Calculated properties

Q: What does r²SCAN give for S3SeVW (space group P3m1, trigonal)?
A: The electronic DOS in a window of about ±0.2 eV centered on the Fermi energy is 0.096 states/eV per atom, the spin polarisation near the Fermi level is -51.31 % and the maximum local spin moment is 0.986 μB.

Q: What does revTPSS give for ZrHfCN (space group R3m, no. 160)?
A: The electronic DOS in a window of about ±0.2 eV centered on the Fermi energy is 0.235 states/eV per atom and the average electron speed at the Fermi level is 8.701 10⁵ m/s.